WRuIr2 (space group I4/mmm)
functional: GGA-PBEsol
elastic constant C13: 244.6 GPa
elastic constant C33: 624.4 GPa
elastic constant C44: 271.6 GPa
Drude plasma energy (mean over directions): 5.950 eV
Drude plasma energy (in the basal plane): 5.575 eV
Drude plasma energy (along c): 6.637 eV

MgZn2S3 (space group P3m1), on the lattice of MgCd2S3
functional: r²SCAN
calculated smallest direct gap: 2.187 eV